{"compound": "PuO2", "space_group": "Fm-3m", "system": "N substituting for O, 1 in 16", "method": "r2SCAN", "remark": "doubtful: the cells may be in different spin or electronic states, so their differences needn't come from the stated change", "average DOS within approximately ±0.4 eV of the Fermi level [states/eV per atom]": 0.377}
{"compound": "orthorhombic Sc4AsSb3", "space_group": "Cmmm", "system": "neutral interstitial H atom, 32-site supercell", "method": "r2SCAN", "remark": "doubtful: the average over energy may be far from the value at the Fermi level itself, and can even change the other way", "average DOS within approximately ±0.4 eV of the Fermi level [states/eV per atom]": 0.182}
{"compound": "tetragonal NiCuSn4", "space_group": "P4/mmm", "system": "Al-for-Sn substitution, 1 out of 16", "method": "r2SCAN", "average DOS within approximately ±0.4 eV of the Fermi level [states/eV per atom]": 0.359}
{"compound": "MgSc2Ru4Al", "space_group": "P4/mmm", "method": "HSE06", "average DOS within approximately ±0.4 eV of the Fermi level [states/eV per atom]": 0.682}
{"compound": "tetragonal CaIn2Bi", "space_group": "P4/mmm", "system": "neutral missing In atom, 32-site supercell", "method": "vdW-DF-C09", "average DOS within approximately ±0.4 eV of the Fermi level [states/eV per atom]": 0.453}
{"compound": "monoclinic TaNb7AsP7", "space_group": "P2", "method": "PBEsol", "average DOS within approximately ±0.4 eV of the Fermi level [states/eV per atom]": 0.249}
{"compound": "tetragonal Pt2Pd3", "space_group": "I4/mmm", "system": "neutral missing Pt atom, 25-site supercell", "method": "r2SCAN+SOC", "average DOS within approximately ±0.4 eV of the Fermi level [states/eV per atom]": 1.472}
{"compound": "A15 V3Sn", "space_group": "Pm-3n", "system": "In-for-vanadium substitution, 1 out of 24", "method": "PBEsol", "average DOS within approximately ±0.4 eV of the Fermi level [states/eV per atom]": 1.093}
{"compound": "rhombohedral Sn2Si5C6Ge", "space_group": "R3m", "system": "B-for-C substitution (site 6 of 6), 5.56% B-doped", "method": "MS0", "average DOS within approximately ±0.4 eV of the Fermi level [states/eV per atom]": 0.065}
{"compound": "rhombohedral La6RuIr2Rh", "space_group": "R3", "system": "neutral Rh self-interstitial, 30-site supercell", "method": "r2SCAN", "average DOS within approximately ±0.4 eV of the Fermi level [states/eV per atom]": 0.499}
{"compound": "tetragonal CoCu7", "space_group": "P4/mmm", "method": "N12", "average DOS within approximately ±0.4 eV of the Fermi level [states/eV per atom]": 0.641, "spin polarization around the Fermi energy [%]": -49.94, "largest on-site spin moment [μ_B]": 1.055}
{"compound": "orthorhombic Nb5Si3", "space_group": "Fmmm", "system": "Mg-for-Si substitution (9-fold site), 1 out of 12", "method": "rMS-RPBEl", "average DOS within approximately ±0.4 eV of the Fermi level [states/eV per atom]": 0.379}
{"compound": "CaCo2Ga3", "space_group": "Cmcm", "system": "Li substituting for Ga (9-fold site), 1 in 12", "method": "SG4", "average DOS within approximately ±0.4 eV of the Fermi level [states/eV per atom]": 0.750}
{"compound": "monoclinic Ti2Pt2S3Se5", "space_group": "Pm", "method": "r2SCAN+D3(BJ)-ATM+SOC", "average DOS within approximately ±0.4 eV of the Fermi level [states/eV per atom]": 0.211}
{"compound": "monoclinic Si11C3", "space_group": "Cm", "system": "Sb-for-Si substitution (site 7 of 11), 1 out of 33", "method": "HSE06", "average DOS within approximately ±0.4 eV of the Fermi level [states/eV per atom]": 0.103}
{"compound": "PtAgBi2O6", "space_group": "R3", "system": "neutral O vacancy (4-fold site), 30-atom cell", "method": "HSE06", "average DOS within approximately ±0.4 eV of the Fermi level [states/eV per atom]": 0.245}
{"compound": "tetragonal VPt8", "space_group": "I4/mmm", "system": "Li-for-Pt substitution (next to 10 Pt and 2 V), 1 out of 24", "method": "r2SCAN", "average DOS within approximately ±0.4 eV of the Fermi level [states/eV per atom]": 0.852}
{"compound": "Sn2Ge5Si", "space_group": "Pm", "system": "neutral Sn vacancy (next to 2 Ge and 2 Si), 32-atom cell", "method": "LDA", "average DOS within approximately ±0.4 eV of the Fermi level [states/eV per atom]": 0.249}
{"compound": "Ca2La2Ir", "space_group": "P2/m", "system": "Ag substituting for Ir, 1 in 6", "method": "r2SCAN+SOC", "average DOS within approximately ±0.4 eV of the Fermi level [states/eV per atom]": 1.012}
{"compound": "hexagonal SrNi2Ge", "space_group": "P6_3/mmc", "method": "BEEF-vdW", "average DOS within approximately ±0.4 eV of the Fermi level [states/eV per atom]": 0.619}
{"compound": "beta-LiPb", "space_group": "Pm-3m", "system": "In substituting for Pb, 1 in 16", "method": "HSE06", "average DOS within approximately ±0.4 eV of the Fermi level [states/eV per atom]": 0.313}
{"compound": "triclinic Ti2FeIn", "space_group": "P-1", "method": "r2SCAN", "average DOS within approximately ±0.4 eV of the Fermi level [states/eV per atom]": 0.729}
{"compound": "cubic WMn4Al", "space_group": "F-43m", "system": "Mo-for-Mn substitution, 1 out of 16", "method": "PBEsol", "average DOS within approximately ±0.4 eV of the Fermi level [states/eV per atom]": 1.203, "spin polarization around the Fermi energy [%]": 8.57, "largest on-site spin moment [μ_B]": 0.620}
{"compound": "cubic ZrRuCoGa", "space_group": "F-43m", "system": "neutral antisite Zr on the Ga sublattice, 32-site supercell", "method": "HSE06", "average DOS within approximately ±0.4 eV of the Fermi level [states/eV per atom]": 0.290}
{"compound": "monoclinic SbTe5", "space_group": "P2/m", "system": "In-for-Sb substitution, 1 out of 4", "method": "HSE06", "average DOS within approximately ±0.4 eV of the Fermi level [states/eV per atom]": 0.347}
{"compound": "Ca2Ir4Ga3Sn", "space_group": "P-4m2", "system": "neutral Ca-on-Ga antisite (4-fold site), 30-atom cell", "method": "HSE06", "average DOS within approximately ±0.4 eV of the Fermi level [states/eV per atom]": 0.310}
{"compound": "tetragonal Ti2Rh9Zn", "space_group": "P4/mmm", "method": "r2SCAN", "average DOS within approximately ±0.4 eV of the Fermi level [states/eV per atom]": 0.855}
{"compound": "Fe2Pd3Ni3", "space_group": "Pmmm", "system": "Zn substituting for Ni (site 2 of 3), 1 in 12", "method": "r2SCAN", "average DOS within approximately ±0.4 eV of the Fermi level [states/eV per atom]": 0.653, "spin polarization around the Fermi energy [%]": -62.17, "largest on-site spin moment [μ_B]": 3.432}
{"compound": "tetragonal Ni4Ag3", "space_group": "I4/mmm", "method": "PBEsol", "average DOS within approximately ±0.4 eV of the Fermi level [states/eV per atom]": 1.112, "spin polarization around the Fermi energy [%]": -57.91, "largest on-site spin moment [μ_B]": 0.580}
{"compound": "Ca3NTe", "space_group": "R-3m", "system": "Se substituting for Te, 1 in 7", "method": "r2SCAN", "average DOS within approximately ±0.4 eV of the Fermi level [states/eV per atom]": 0.359}
{"compound": "Ba2PtPdGa6", "space_group": "R-3m", "method": "PBEsol", "average DOS within approximately ±0.4 eV of the Fermi level [states/eV per atom]": 0.296}
{"compound": "monoclinic Sr19LaPd8In4", "space_group": "Cm", "method": "mBEEF", "average DOS within approximately ±0.4 eV of the Fermi level [states/eV per atom]": 0.567}